Simulation summary

PBE run on TiSiO4 (Cmmm) finished: conduction-band effective mass = 0.84 m₀